DFT results

Formula & Symmetry & Case & Method & Isomer shift against CaSnO3 or SnO2 (Sn) [mm/s] & Quadrupole splitting (Sn) [mm/s] & Field gradient Vzz (Sn) [×10²¹ V/m²] & Field gradient's asymmetry (Sn) \\
\hline
cubic K₂Sn₂S₃ & #199 & 119Sn Mössbauer spectroscopy & r²SCAN+rVV10 & 3.00 & 0.97 & -11.7 & 0.00 \\